DFT results

[DFT (r2SCAN)] 4H-SiC in P63mc, Be on Si's site next to P on Si's site, 4H polytype, charge -1, on the Si site with 4 C at 1.88 to 1.89 Å and the Si site with 4 C at 1.89 to 1.90 Å, atom: P with 4 C at 1.76 to 1.84 Å, part of the defect: Bader charge of P (ground state) = 2.34 e
[HSE06 on r²SCAN geometries] amorphous InGaZnO₄ quenched at 3 K/ps, Ga atom (neighbours O at 1.79, 1.84 and 1.84 Å; nearest metal Ga at 3.01 Å; 2.02 Å from the defect) with the most spin in its sphere at an O vacancy holding one H (charge 0; as H on metal; the missing O was bonded to 1 In, 1 Ga and 2 Zn; nearest metals Ga at 2.0 Å, In at 2.1 Å, Zn at 2.1 Å, Ga at 2.9 Å and Zn at 3.3 Å) (remark: a learned potential made the glass; this form is never the stable one in HSE06): net s spin on the atom (in its PAW sphere) = 0.064 electrons, net p spin on the atom (in its PAW sphere) = 0.090 electrons, net d spin on the atom (in its PAW sphere) = 0.012 electrons
[r²SCAN ΔSCF on HSE06 geometries] SiO₂/4H-SiC(11-20) interface, Si atom (bonded to 2 O at 1.64 to 1.66 Å, 1 C at 1.97 Å and 1 Si at 2.52 Å; 1.3 Å from the defect's centre; 0.8 Å into the amorphous SiO2 from the interface) at an O vacancy with added H (charge -1; 0.8 Å into the amorphous SiO2 from the interface) in a stack (remark: atoms' shifts narrowly missed their lab check; one small model of the interface; its carriers may lie in a trap of the stack's own; the passivant doesn't stay bonded at the defect; the frozen core made Si's shifts 12% too large in test molecules): core-level Si 2p binding-energy shift (relative to the same atom without the defect) = -1.31 eV
[r²SCAN+rVV10] single Zr atom on free-standing monolayer 1H-MoTe₂ with a single Mo vacancy (remark: this method missed its lab check): binding energy (at its deepest site, against the free atom, positive if bound) = 10.90 eV, energy relative to the free atom (at the transition state for passing through) = -4.47 eV, energy relative to bulk Zr (at its deepest site) = -4.94 eV, energy relative to bulk Zr (at the transition state for passing through) = 1.49 eV, energy relative to an adatom on the pristine sheet (at its deepest site) = -8.65 eV, energy relative to an adatom on the pristine sheet (at the transition state for passing through) = -2.22 eV
[DFT (r2SCAN)] amorphous Ga-Zn oxide (Ga:Zn = 5:1), Ga atom (bonded to 4 O; 1.65 Å from the defect) at an O vacancy (charge +2; the missing O was bonded to 2 Ga and 1 Zn; nearest metals Ga at 1.6 Å, Ga at 2.4 Å, Zn at 2.8 Å, Ga at 3.4 Å and Ga at 3.6 Å) (remark: not checked against measurements; a learned potential made the glass; without the cell's charged background, about 0.2 eV higher per unit of positive charge; with the core hole its sign may differ): initial-state Ga 1s binding-energy shift (relative to its element's mean in the defect-free film) = 0.06 eV, initial-state Ga 1s binding-energy shift (relative to the same atom without the defect) = 0.38 eV
[DFT (r2SCAN)] Ag3Sn in Pmmn, D0a structure, axes b < c < a: lattice constant a = 6.041 Å, lattice constant b = 4.814 Å, lattice constant c = 5.190 Å; vs experimental value: a = 2.99, c = 4.81 Å (on the paper's own axes)
[PBE0-D3(BJ)//ωB97X-D3(BJ)] the gas-phase oxidative addition Mo(CO)5 + HBr → MoHBr(CO)5 (remark: the same calculation in ωB97M-V missed its lab check on transition metals' reaction enthalpies; the path may end in a higher isomer of the product): reaction enthalpy at 298 K = -82.4 kJ/mol
[r²SCAN molecular dynamics] GaAs(100)-(2×2), ending in As-S pairs, recoil ejection of S from the surface, S launched straight out along the surface normal, E_recoil = 7.263 eV, 2×S-Ga + 1×S-As bonds, 0.35 Å under the highest atom, A = 1.28 nm², T = 0 K, one run: kinetic energy of the S along the normal (at 8.2 fs) = 6.67 eV, kinetic energy of the S along the normal (at 17.11 fs) = 5.25 eV, kinetic energy of the S along the normal (at 25.59 fs) = 3.83 eV, kinetic energy of the S along the normal (at 37.97 fs) = 2.25 eV, kinetic energy of the S along the normal (at 53.56 fs) = 1.44 eV, kinetic energy of the S along the normal (at 71.24 fs) = 1.08 eV